DFT results

Ge(100)(2×1) with two H atoms per dimer (one on each Ge), etch step (*Ge)2(*GeH)Ge• + C2F6(g) → (*Ge)2(*GeH)GeF + CF3(CF2)(g) (the dangling bond taking F from C2F6), A_cell = 1.28 nm² by r²SCAN+rVV10 (remark: its k-points omit Γ, so the gap may be too wide) → lowest unoccupied eigenvalue of the reacted slab, referenced to the vacuum level, with no gas-phase products present -3.83 eV
Si(100)-(2×1) with a monolayer of hydrogen (one H on every dimerized Si), reaction Si-H* + PO(OMe)3 → Si-PO(OMe)2* + MeOH (ligand exchange on a hydrogen-ended surface), A_cell = 1.18 nm² by r²SCAN+rVV10 (remark: its k-points omit Γ, so the gap may be too wide) → vacuum-aligned lowest empty level of the slab after reaction and purge of any gaseous product -3.23 eV